First-principles data

formula, space group, method, result
Zn3Pt4V, #123, DFT-r2SCAN, average atomic basin volume of vanadium from Bader analysis 9.7 Å³; average atomic basin volume of platinum from Bader analysis 18.4 Å³; average atomic basin volume of zinc from Bader analysis 10.2 Å³
GaPt2SrSi, #129, DFT-r2SCAN, average atomic basin volume of strontium from Bader analysis 17.3 Å³; average atomic basin volume of platinum from Bader analysis 25.0 Å³; average atomic basin volume of gallium from Bader analysis 15.1 Å³; average atomic basin volume of silicon from Bader analysis 12.7 Å³
TlPbCuAs2S5, P-1, DFT-r2SCAN, average atomic basin volume of thallium from Bader analysis 31.6 Å³; average atomic basin volume of lead from Bader analysis 24.3 Å³; average atomic basin volume of copper from Bader analysis 14.9 Å³; average atomic basin volume of arsenic from Bader analysis 19.4 Å³; average atomic basin volume of sulfur from Bader analysis 26.4 Å³
La7RuPt4, Cm, DFT-r2SCAN, average atomic basin volume of lanthanum from Bader analysis 25.3 Å³; average atomic basin volume of ruthenium from Bader analysis 30.8 Å³; average atomic basin volume of platinum from Bader analysis 35.3 Å³
Ni3PS, #11, DFT-r2SCAN, average atomic basin volume of nickel from Bader analysis 11.1 Å³; average atomic basin volume of phosphorus from Bader analysis 15.1 Å³; average atomic basin volume of sulfur from Bader analysis 20.0 Å³
MnCsS2, #15, r2SCAN+rVV10, average atomic basin volume of cesium from Bader analysis 38.8 Å³; average atomic basin volume of manganese from Bader analysis 12.6 Å³; average atomic basin volume of sulfur from Bader analysis 34.0 Å³
Ta2CaLi2O7, #63, DFT-r2SCAN, average atomic basin volume of lithium from Bader analysis 3.1 Å³; average atomic basin volume of calcium from Bader analysis 11.7 Å³; average atomic basin volume of tantalum from Bader analysis 9.0 Å³; average atomic basin volume of oxygen from Bader analysis 14.6 Å³
Sb2O3(TeO3)2, P21/c, DFT-r2SCAN, average atomic basin volume of antimony from Bader analysis 8.7 Å³; average atomic basin volume of tellurium from Bader analysis 18.3 Å³; average atomic basin volume of oxygen from Bader analysis 14.2 Å³
FeC4O4·2H2O, #148, r2SCAN+U+rVV10, average atomic basin volume of iron from Bader analysis 9.7 Å³; average atomic basin volume of hydrogen from Bader analysis 1.7 Å³; average atomic basin volume of carbon from Bader analysis 8.1 Å³; average atomic basin volume of oxygen from Bader analysis 16.8 Å³
Y5Ag2, C2/c, DFT-r2SCAN, average atomic basin volume of yttrium from Bader analysis 23.4 Å³; average atomic basin volume of silver from Bader analysis 42.3 Å³
Sc7As2Te2, #44, DFT-r2SCAN, average atomic basin volume of scandium from Bader analysis 15.4 Å³; average atomic basin volume of arsenic from Bader analysis 31.1 Å³; average atomic basin volume of tellurium from Bader analysis 36.7 Å³
Ti2MgO4, #1, r2SCAN+U, average atomic basin volume of magnesium from Bader analysis 4.7 Å³; average atomic basin volume of titanium from Bader analysis 8.7 Å³; average atomic basin volume of oxygen from Bader analysis 13.9 Å³
SnAuCaSr, #216, DFT-r2SCAN, average atomic basin volume of strontium from Bader analysis 19.3 Å³; average atomic basin volume of calcium from Bader analysis 15.2 Å³; average atomic basin volume of gold from Bader analysis 36.2 Å³; average atomic basin volume of tin from Bader analysis 42.0 Å³
HfBaSi3O9, #188, DFT-r2SCAN, average atomic basin volume of barium from Bader analysis 26.6 Å³; average atomic basin volume of hafnium from Bader analysis 9.8 Å³; average atomic basin volume of silicon from Bader analysis 2.8 Å³; average atomic basin volume of oxygen from Bader analysis 16.7 Å³
MnTiB2O6, #148, r2SCAN+U, average atomic basin volume of manganese from Bader analysis 9.9 Å³; average atomic basin volume of titanium from Bader analysis 6.8 Å³; average atomic basin volume of boron from Bader analysis 1.5 Å³; average atomic basin volume of oxygen from Bader analysis 12.7 Å³
Ba8Pt3As, R-3m, r2SCAN+rVV10, average atomic basin volume of barium from Bader analysis 46.6 Å³; average atomic basin volume of platinum from Bader analysis 45.0 Å³; average atomic basin volume of arsenic from Bader analysis 46.3 Å³
RuSr2N3, #15, DFT-r2SCAN, average atomic basin volume of strontium from Bader analysis 17.2 Å³; average atomic basin volume of ruthenium from Bader analysis 14.0 Å³; average atomic basin volume of nitrogen from Bader analysis 15.8 Å³
Mg9CaBa2, #166, DFT-r2SCAN, average atomic basin volume of barium from Bader analysis 33.1 Å³; average atomic basin volume of calcium from Bader analysis 19.6 Å³; average atomic basin volume of magnesium from Bader analysis 30.9 Å³
Mn5SiP2, Immm, DFT-r2SCAN, average atomic basin volume of manganese from Bader analysis 11.2 Å³; average atomic basin volume of silicon from Bader analysis 17.7 Å³; average atomic basin volume of phosphorus from Bader analysis 17.5 Å³
C10H5BrF6O3S, #2, r2SCAN+rVV10, average atomic basin volume of carbon from Bader analysis 8.9 Å³; average atomic basin volume of hydrogen from Bader analysis 6.4 Å³; average atomic basin volume of oxygen from Bader analysis 16.5 Å³; average atomic basin volume of sulfur from Bader analysis 5.5 Å³; average atomic basin volume of bromine from Bader analysis 35.8 Å³; average atomic basin volume of fluorine from Bader analysis 14.6 Å³
InSnSb2, R-3m, r2SCAN+rVV10, average atomic basin volume of indium from Bader analysis 23.2 Å³; average atomic basin volume of tin from Bader analysis 25.1 Å³; average atomic basin volume of antimony from Bader analysis 32.0 Å³
AlZnCu2Y4, #166, DFT-r2SCAN, average atomic basin volume of yttrium from Bader analysis 17.2 Å³; average atomic basin volume of copper from Bader analysis 25.3 Å³; average atomic basin volume of zinc from Bader analysis 28.0 Å³; average atomic basin volume of aluminum from Bader analysis 29.8 Å³
PaK7P4, #31, r2SCAN+rVV10, average atomic basin volume of potassium from Bader analysis 23.5 Å³; average atomic basin volume of protactinium from Bader analysis 24.9 Å³; average atomic basin volume of phosphorus from Bader analysis 47.5 Å³
Pb3Ag2Se4, #12, r2SCAN+rVV10, average atomic basin volume of silver from Bader analysis 19.9 Å³; average atomic basin volume of lead from Bader analysis 25.0 Å³; average atomic basin volume of selenium from Bader analysis 28.6 Å³